PET-MAD-S 1.6 (machine-learned potential) gives orthorhombic CaCdF4 [#59] (SL with (m, n) = (2, 2)) a shear modulus (Hill average) of 32.97 GPa, a Young's modulus (Hill average) of 88.88 GPa, a Poisson's ratio (Hill average) of 0.348, a longitudinal speed of sound in a polycrystal of 5.434 km/s, a transverse speed of sound in a polycrystal of 2.626 km/s and an elastic Debye temperature of 371.6 K.
Stillinger-Weber (force field) predicts that monoclinic HgS2Se2Zn3 [#6] has a shear modulus (Hill average) of 28.86 GPa, a Young's modulus (Hill average) of 76.70 GPa, a Poisson's ratio (Hill average) of 0.329, a longitudinal speed of sound in a polycrystal of 4.464 km/s, a transverse speed of sound in a polycrystal of 2.254 km/s and an elastic Debye temperature of 266.1 K.
PET-MAD-S 1.6 (machine-learned potential) gives CaZnCl4 [I41/a] a shear modulus (Hill average) of 16.22 GPa, a Young's modulus (Hill average) of 43.21 GPa, an elastic constant C11 of 76.47 GPa, an elastic constant C12 of 34.20 GPa, an elastic constant C13 of 28.26 GPa and an elastic constant C33 of 56.36 GPa.
PET-OMat-S (machine-learned potential) predicts that rhombohedral Ag2BiCl6Na [#146] has a shear modulus (Hill average) of 5.41 GPa, a Young's modulus (Hill average) of 15.13 GPa, an elastic constant C11 of 34.35 GPa, an elastic constant C12 of 23.14 GPa, an elastic constant C13 of 20.22 GPa and an elastic constant C33 of 31.28 GPa.
r²SCAN predicts that tetragonal Al2CS [#122] has a shear modulus (Hill average) of 75.23 GPa, a Young's modulus (Hill average) of 187.2 GPa, an elastic constant C11 of 187.4 GPa, an elastic constant C12 of 85.66 GPa and an elastic constant C13 of 91.52 GPa.
MACE-MPA-0 (machine-learned potential) predicts that tetragonal Co6MoTa [#123] has a shear modulus (Hill average) of 121.6 GPa, a Young's modulus (Hill average) of 309.8 GPa, an elastic constant C11 of 352.8 GPa, an elastic constant C12 of 173.8 GPa, an elastic constant C13 of 165.2 GPa and an elastic constant C33 of 342.1 GPa.
PET-OMAD-S (machine-learned potential) gives MgBeZn2Se4 [R3m] a shear modulus (Hill average) of 25.64 GPa, a Young's modulus (Hill average) of 67.29 GPa, an elastic constant C11 of 97.01 GPa, an elastic constant C12 of 40.87 GPa, an elastic constant C13 of 36.15 GPa and an elastic constant C33 of 117.2 GPa.
MACE-MPA-0+D3(BJ) (machine-learned potential) predicts that triclinic BiP4Sb3Se4 [#1] has a shear modulus (Hill average) of 12.25 GPa, a Young's modulus (Hill average) of 30.88 GPa and a Poisson's ratio (Hill average) of 0.260.
MACE-MPA-0+D3(BJ) (machine-learned potential) predicts that RbKCaSnO4 [P2/m] has a shear modulus (Hill average) of 46.97 GPa, a Young's modulus (Hill average) of 117.5 GPa, a highest zone-centre vibration of the computed cell of 518.1 cm⁻¹, an energy of mixing from K2CaSnO4 and Rb2CaSnO4 in the P2/m structure of -9.754 meV/atom, a Poisson's ratio (Hill average) of 0.250 and a longitudinal speed of sound in a polycrystal of 5.508 km/s.
optB88-vdW gives tetragonal AuIn3Sb2Te2 [#115] a shear modulus (Hill average) of 14.09 GPa, a Young's modulus (Hill average) of 37.73 GPa, an elastic constant C11 of 60.56 GPa, an elastic constant C12 of 23.13 GPa, an elastic constant C13 of 33.16 GPa and an elastic constant C33 of 51.49 GPa.
PET-OMAD-S (machine-learned potential) gives rhombohedral HgMg4S2Se3 [#160] a shear modulus (Hill average) of 13.87 GPa, a Young's modulus (Hill average) of 38.09 GPa, an elastic constant C11 of 73.55 GPa, an elastic constant C12 of 41.42 GPa, an elastic constant C13 of 36.50 GPa and an elastic constant C33 of 75.34 GPa.
PET-OMat-S+D3(BJ) (machine-learned potential) predicts that monoclinic Au3NbS2SeTe [#8] has a shear modulus (Hill average) of 18.75 GPa, a Young's modulus (Hill average) of 47.80 GPa, a highest zone-centre vibration of the computed cell of 360.5 cm⁻¹, an energy of mixing from Au3NbSe3Te and Au3NbS3Te in the R3m structure of -0.959 meV/atom, a Poisson's ratio (Hill average) of 0.275 and a longitudinal speed of sound in a polycrystal of 2.838 km/s.
GGA-PBEsol gives trigonal Ga5InP3Sb3 [#156] a shear modulus (Hill average) of 30.27 GPa, a Young's modulus (Hill average) of 77.66 GPa, an elastic constant C11 of 99.44 GPa, an elastic constant C12 of 41.70 GPa, an elastic constant C13 of 32.57 GPa and an elastic constant C33 of 124.2 GPa.
MACE-MPA-0 (machine-learned potential) predicts that Ge4Sn [R3m] has a shear modulus (Hill average) of 29.32 GPa, a Young's modulus (Hill average) of 76.15 GPa, an elastic constant C11 of 104.8 GPa, an elastic constant C12 of 43.10 GPa, an elastic constant C13 of 38.65 GPa and an elastic constant C33 of 117.6 GPa.
SevenNet-0 (machine-learned potential) gives tetragonal InNi2Zn [#123] a shear modulus (Hill average) of 27.62 GPa, a Young's modulus (Hill average) of 77.73 GPa, a Poisson's ratio (Hill average) of 0.407, a longitudinal speed of sound in a polycrystal of 4.457 km/s, a transverse speed of sound in a polycrystal of 1.762 km/s and an elastic Debye temperature of 247.3 K.
EAM (force field) predicts that Ti3Mo3PdAl [R3] has a shear modulus (Hill average) of 61.67 GPa, a Young's modulus (Hill average) of 164.2 GPa, an elastic constant C11 of 230.8 GPa, an elastic constant C12 of 107.9 GPa, an elastic constant C13 of 136.5 GPa and an elastic constant C33 of 236.6 GPa.